compound & symmetry & case & theory & remark & electron band mass [mₑ] \\
\hline
SnPb7S6Se2 & P2/m & - & r2SCAN meta-GGA & doubtful & 0.16 \\
AsSeF & P21 & - & rMS-RPBEl & - & 0.54 \\
Al2Ga2PAs3 & P3m1 & +2% uniaxial strain along [0001], other dimensions held & SCAN & doubtful & 0.09 \\
GaLaTeSe & Pm & - & DFT (PBEsol) & - & 0.43 \\
GaCdZnLiSe4 & I-4 & +2.25% biaxial strain in the (110) plane, other dimensions held & r2SCAN meta-GGA & - & 0.17 \\
Pd2TeSeO6 & Cm & +2% uniaxial strain along [010] & HSE06 hybrid DFT & - & 0.86 \\
Cu2HgSiS2Se2 & Fmm2 & - & PBEsol+D3 & - & 0.12 \\
Ga2Si2O7 & C2/m & - & HSEsol & - & 0.39 \\
W3Se2Te4 & P3m1 & +1.6% uniaxial strain along [1-100], other dimensions held & rev-vdW-DF2 & - & 0.45 \\
ScInBr6 & Fm-3m & - & r2SCAN meta-GGA & doubtful & 0.44 \\
C16H2Br2F10N4 & P-1 & at 4 GPa & HISS & - & 3.44 \\
C4H12Sn & Pnma & - & HISS & - & 0.54 \\
Na3Ba3As2Bi & P-62m & at 1.5 GPa & HSE06 hybrid DFT & - & 0.21 \\
SiGe & P-6m2 & +0.75% biaxial strain in the (10-10) plane & TASK & - & 0.32 \\
carbon diselenide (CSe2) & Pa-3 & at 1.5 GPa & mBJ & - & 1.70 \\
CdZn5S6 & R3 & +4.5% uniaxial strain along [11-20], other dimensions held & WC & - & 0.15 \\